At the RPBE-D3//r2SCAN+rVV10 level, SiCl4 on alpha-cristobalite SiO2(101) bearing 4.9 surface Si-CH3 groups per nm² (non-dissociative adsorption, θ = 0.61 nm⁻²) (remark: not checked against measurements) shows an E_ads (negative for stable adsorption) of -0.31 eV.